Calculated properties

Calculations on monoclinic GeCO<sub>4</sub> (space group C2) with mBJ yield a calculated minimum direct energy gap of 4.947 eV.
Calculations on trigonal ScInCS (space group P3m1) with vdW-DF-cx yield a m<sub>e</sub>* of 1.26 m_0.
Calculations on a two-dimensional crystal of elemental gallium with HSEsol yield a calculated energy gap of 0.00 eV.
With DFT-PBEsol, we obtain for orthorhombic TaTiW<sub>2</sub> (space group Pmmm) a polycrystalline transverse sound velocity of 2.141 km s⁻¹ and an elastic Debye temperature θ<sub>D</sub> of 284.5 K.
With DFT-PBEsol, we obtain for a sheet of Al2TeSe (remark: doubtful) an E<sub>vac</sub> − E<sub>VBM</sub> of 5.22 eV.
With DFT-PBEsol, we obtain for tetragonal Hf<sub>2</sub>Au (space group I4/mmm) (using the Hf<sub>2</sub>Cu cell parameters) a lowest zone-center optical phonon frequency (negative if imaginary) of 110.1 1/cm.
Calculations on orthorhombic HNiO<sub>2</sub> (space group Cmcm) (using the HFeO<sub>2</sub> cell parameters) with DFT (LDA) yield an average distance from each atom to its closest neighbor of 1.539 angstrom and a mean bond length between the Ni site and its 6 nearest neighbours of 1.888 angstrom.
Calculations on cubic KSrZrNbO<sub>6</sub> (space group F-43m) with DFT (LDA) yield a volume per atom of 13.3 A^3/atom.